Be2SnSiAs4 (I-4) | TASK | hole mass (harmonic mean over directions) 0.215 m_e
Li2LuYSe4 (P2/m) | PBEsol (remark: doubtful) | electron effective mass 0.39 electron masses
Rb2O (P63/mmc) | PBEsol | energy relative to the Fm-3m structure 21.41 meV/atom
Bi4Se3O4 (Amm2), (010)-plane biaxial strain: -2.4% | PBEsol | calculated smallest direct gap 1.079 eV
YAP (YAlO3) | PBEsol | highest zone-centre vibration of the computed cell 715.6 cm⁻¹
Fe2Co3Ni (P4mm) | r2SCAN (remark: without LO-TO splitting) | highest zone-center phonon 302 cm⁻¹
Ca2BrCl7 (P1) | r2SCAN | hole mass (harmonic mean over directions) 2.087 m_e | highest zone-centre vibration of the computed cell 382.4 cm⁻¹ | energy of mixing from CaCl4 and CaBr4 in the P-1 structure 14.22 meV/atom
YGaAl3N5 (Imm2), using the InGaAl3N5 cell parameters | PBEsol (remark: without LO-TO splitting) | highest zone-center phonon 798 cm⁻¹
ScSb3SeTe5 (Pm) | optB86b-vdW | calculated band gap 0.46 eV
Y2Ir2In (Immm), -3% biaxial strain in the (100) plane | SCAN | density of states within about 0.2 eV of the Fermi level 0.669 states/eV per atom
CaCuAsN (P4/nmm) | PET-OMat-S (machine-learned potential) | shear modulus (Hill average) 35.75 GPa | Young's modulus (Hill average) 94.10 GPa | elastic constant C11 123.5 GPa | elastic constant C12 55.25 GPa | elastic constant C13 59.33 GPa | elastic constant C33 186.7 GPa
Cd2Zn2S3Se (Amm2) | vdW-DF3-opt2 | calculated smallest direct gap 0.904 eV
Y4AsP2Se (P2/m), (001)-plane biaxial strain: +0.75% | r2SCAN | calculated band gap 0.00 eV
ZnGeAs2 (C2) | r2SCAN | density of states within about 0.4 eV of the Fermi level 0.062 states/eV per atom
Fr4Na4Te3Se (I4mm) | r2SCAN+D3(BJ) | calculated smallest direct gap 2.340 eV
Cd3SeSTe (C2221) | SevenNet-l3i5+D3(BJ) (machine-learned potential) | formation energy -0.52 eV per atom
Rh6AsP3 (Fmm2) | r2SCAN | density of states within about 0.4 eV of the Fermi level 0.513 states/eV per atom | highest zone-centre vibration of the computed cell 412.0 cm⁻¹
Cd5S3SeTe (R3m) | LDA (remark: doubtful: it includes the strain energy of another functional's geometry) | formation energy -0.54 eV per atom
TaW2Nb (F-43m) | LDA | lowest optical phonon at the zone centre (negative if imaginary) 165.6 cm⁻¹
Ag2ScGaSe2Te2 (C2) | HSE06 | mean distance from the Sc site to its 4 nearest neighbours 2.687 Å
WAu3 (P63/mmc) | r2SCAN | lowest optical phonon at the zone centre (negative if imaginary) -42.00 cm⁻¹
BaSrTe2O6 (R-3) | r2SCAN | hole mass (harmonic mean over directions) 2.247 m_e
InGa3P3As (R3m), on the lattice of InGa3P3Sb | HSE06 | calculated band gap 1.20 eV
SrTeF6 (C2/m) | DD-r2SCANH+SOC | calculated smallest direct gap 8.191 eV